According to transition-state theory on CCSD(T)//ωB97M-V, the gas-phase reaction BiI3 + H2O → BiI2(OH) + HI (remark: not checked against measurements; the saddle lies below the separated products; the barrier from the reactants' complex may be much higher) has a decadic logarithm of the rate per molecule (s⁻¹) at T = 200 °C with 100 Pa of the co-reactant of -6.1, a decadic logarithm of the rate per molecule (s⁻¹) at T = 300 °C with 100 Pa of the co-reactant of -4.5 and a decadic logarithm of the rate per molecule (s⁻¹) at T = 400 °C with 100 Pa of the co-reactant of -3.4.

At the PBEsol + Boltzmann transport with a constant mean free path level, Li₂AuSn₂ in I4₁/amd (crystal structure from r2SCAN) (remark: not checked against measurements) shows a transverse orbital magnetoresistance Δρ/ρ at Bλ = 100 T nm (averaged over three axes) of 2.8 %, a transverse orbital magnetoresistance Δρ/ρ at Bλ = 1000 T nm (averaged over three axes) of 54 %, a relative resistivity change from orbital motion in a longitudinal magnetic field, averaged over three axes at Bℓ = 100 T nm of 1.1 % and a relative resistivity change from orbital motion in a longitudinal magnetic field, averaged over three axes at Bℓ = 1000 T nm of 17 %.

At the DFT (r2SCAN) level, a Ga atom (bonded to 4 O; 3.28 Å from the defect) at interstitial H (charge -1; as a hydroxyl; nearest metals Ga at 2.5 Å, Zn at 2.6 Å, Ga at 2.6 Å, In at 2.8 Å and Ga at 3.0 Å) in InGaZnO₄ (amorphous, quench rate = 270 K/ps) (remark: such values missed their lab check; a learned potential made the glass; metals trap two of the electrons, and in HSE06 such forms are almost never as stable as charge +1; includes a lasting rearrangement of the glass) shows a ⁷¹Ga NMR quadrupolar coupling parameter C_Q of 15.8 MHz and an electric-field-gradient (EFG) asymmetry η of 0.81.

At the harmonic transition-state theory on optB88-vdW//rev-vdW-DF2 level, the splitting of adsorbed Al(N(CH₃)₂)2Cl into surface-bound Al(N(CH₃)₂)2 and one chlorine adatom on the aluminum-terminated (110) face of Al₃Ta (remark: the same calculation in rev-vdW-DF2 missed its lab check on barriers) shows a decadic logarithm of the forward rate coefficient in s⁻¹ at 200 °C of 6.7, a decadic logarithm of the forward rate coefficient in s⁻¹ at 300 °C of 7.8, a decadic logarithm of the forward rate coefficient in s⁻¹ at 400 °C of 8.6, a log10 of the reverse reaction rate per site in s⁻¹ at unit coverages and 300 °C of 12.6 and a log10 γ at 300 °C, γ = reaction probability per gas-surface collision of 0.0.

According to DFT-PBEsol, layered hexagonal AlN (layers constrained to be planar) co-doped with 8.33% Mg on the cation sublattice and 8.33% O on the anion sublattice (zero stress, one Al₄₄Mg₄N₄₄O₄ special quasirandom structure (SQS)) (remark: not checked against measurements) has an energy relative to the wurtzite-type (B4) structure of 150.2 meV per formula unit.

According to DFT (r2SCAN), the 48 Zn atoms in amorphous In-Ga-Zn oxide (In:Ga:Zn = 1:1:4) (defect-free, quenched sample 4) (remark: not checked against measurements; a learned potential made the glass) has an initial-state ΔBE(Zn 1s), avg. of the 42 atoms bonded to 4 O vs. avg. of all Zn of 0.00 eV and an initial-state ΔBE(Zn 1s), avg. of the 6 atoms bonded to 5 O vs. avg. of all Zn of 0.02 eV.

According to RPBE, He hopping between interstitial positions in Mo in Im-3m (path: the lowest for long-range travel) has a migration energy ΔEm of 0.06 eV.

At the HISS level, Si• with Ge, O and Si back bonds near the interface of HfO₂/SiO₂ on Si₀.₇₅Ge₀.₂₅(001) coherently strained to Si (0.6 Å into the Si0.75Ge0.25 from interface 1, the upper (001) face of Si0.75Ge0.25 against SiO2, total charge -1, reaction: Si-H → H in one of that atom's back bonds) (remark: one path at one site in one model; a carrier stays in the bands, so the reacting atoms have another charge; the same calculation in HSE06 missed its lab check) shows a forward energy barrier of 2.44 eV.